* indium at the [11̄0] tilt Σ11 (332) symmetric coincidence-site-lattice grain boundary in FCC Cu, one solute atom per 1.20 nm²: RPBE (remark: only its sign in r2SCAN was checked against measurements) Rice-Wang change in cleavage work per impurity atom (negative when embrittling), impurity left in place on cleavage -0.42 eV
* Ti substituting for Ni at the Σ7 (321)[-111] symmetric tilt grain boundary in CsCl-type NiAl, one solute atom per 0.92 nm²: DFT (PBEsol) (remark: not checked against measurements) Rice-Wang ΔW_sep per solute, most favorable free-surface site on either side of the fracture (< 0 embrittling) 0.26 eV
* Ta_Al at the Σ3 (112)[11̄0] STGB in CsCl-type IrAl, one solute atom per 0.88 nm²: RPBE (remark: not checked against measurements) Rice-Wang ΔW_sep per solute, most favorable free-surface site on either side of the fracture (< 0 embrittling) -0.66 eV
* magnesium impurity at the CSL Σ9 (114)[11̄0] symmetric tilt boundary in fcc rhodium, one solute atom per 1.23 nm²: RPBE (remark: only its sign in r2SCAN was checked against measurements; the fracture surfaces are metastable) Rice-Wang change in cleavage work per impurity atom (negative when embrittling), impurity left in place on cleavage 0.24 eV
* Mo at the coincidence-lattice interface between Ir(111) and Si-terminated 3C-SiC(111), one solute atom per 0.77 nm², matched at 4:3 surface cells, rotated by 30°, SiC strained by 1.9% and 1.9%: RPBE (remark: the same calculation in r2SCAN missed its lab check; an idealized interface, with no sites tried inside the SiC; the conductor would break within itself first; includes a transfer of charge that parted faces wouldn't have) solute-induced change in the work of separation per solute atom in the Rice-Wang model, solute on the SiC side after fracture (negative = embrittling) 2.41 eV
* Ru substituting for Co at the coincidence interface of Si-terminated CoSi2(111) with Ru(0001), one solute atom per 0.86 nm², matched at 7:13 surface cells, rotated by 5.2°, Ru strained by 2% and 2%: RPBE (remark: the same calculation in r2SCAN missed its lab check; an idealized interface, with no sites tried inside the Ru; the conductor would break within itself first) solute-induced change in the work of separation per solute atom in the Rice-Wang model, solute on the CoSi₂ side after fracture (negative = embrittling) 0.82 eV
* B at the Ir(111)/TaN(0001) coincidence interface with N-terminated WC-type TaN, one solute atom per 1.02 nm², matched at 16:13 surface cells, rotated by 13.9°, TaN strained by 2.7% and 2.7%: DFT (r2SCAN) (remark: this method missed its lab check; an idealized interface, with no sites tried inside the TaN; the fracture surfaces are metastable) solute-induced change in the work of separation per solute atom in the Rice-Wang model, solute on the TaN side after fracture (negative = embrittling) -0.28 eV, change in work of separation per unit area, solute on the TaN fracture surface -0.04 J/m^2
* θ-CuAl₂ with Mo substituted on Al sites at the (112)[11̄0] symmetric tilt grain boundary, one solute atom per 0.83 nm²: DFT (r2SCAN) (remark: not checked against measurements; the fracture surfaces are metastable) Rice-Wang ΔW_sep per solute, most favorable free-surface site on either side of the fracture (< 0 embrittling) 0.25 eV, work of separation with solute minus that without, per area (solute at the most stable site of either fracture surface) 0.05 J/m^2, free-surface segregation energy ΔE_seg^FS in CuAl₂, relative to the solute on a substitutional bulk site, for the most stable site on either fracture surface (negative = segregation favored) -0.49 eV